First-principles data

r²SCAN gives triclinic Sr$_7$Ti$_6$Ir$_2$NbO$_{24}$ [#1] a shear modulus G of 83 GPa and an E of 214 GPa.
PBEsol predicts that tetragonal InSb$_2$Se [#123] has a shear modulus G of 23 GPa and an E of 62 GPa.